Simulation summary

Task: estimate the revPBE result for tetragonal As2 Ge1 Mn1 (I-42d, no. 122).
Answer: volume 24.3 Å3/atom

Q: What does BEEF-vdW give for AlB2-type ScB2 (P6/mmm)?
A: The cell length a is 3.139 angstrom and the length of lattice vector c is 3.520 angstrom.
When ScB2 (P6/mmm) is measured, a = 3.146, c = 3.518 Å (hexagonal).